DFT results

Formula  Case  Functional  Remark  Result
Br in an interfacial interstitial site of the Si0.5Ge0.5/Si(110) heterostructure  1.19×10¹⁴ per cm²  DFT-r2SCAN  another sort of site lies lower; the alloy is an ordered stand-in  segregation energy from bulk Si -0.20 eV; segregation energy from bulk Si0.5Ge0.5 0.02 eV; impurity energy in bulk Si0.5Ge0.5 relative to bulk silicon -0.21 eV
Mg in place of Al or In at the interface of In0.5Al0.5As on InP(001)  1.43×10¹⁴ per cm²  DFT-r2SCAN  -  segregation energy from bulk InP -0.06 eV; segregation energy from bulk In0.5Al0.5As 0.01 eV; partition energy in In0.5Al0.5As relative to InP -0.07 eV
Ge_Si at the C54-TiSi2(111)/Si(001) interface  0.56×10¹⁴ per cm²  DFT-r2SCAN  an idealized interface; this method failed its lab check  segregation energy from bulk Si -0.03 eV; segregation energy referenced to the C54-TiSi2 interior (negative favours the interface) -0.32 eV; n-type SBH modulation by the interfacial dopant, relative to the undoped contact -0.01 eV
Al substituting for Ge or Si at the PtSi(110)/Si0.5Ge0.5(111) interface  1.25×10¹⁴ per cm²  DFT-r2SCAN  an idealized interface; this method failed its lab check  segregation energy from bulk Si0.5Ge0.5 -1.59 eV; segregation energy from bulk PtSi 0.09 eV; partition energy in PtSi relative to Si0.5Ge0.5 -1.68 eV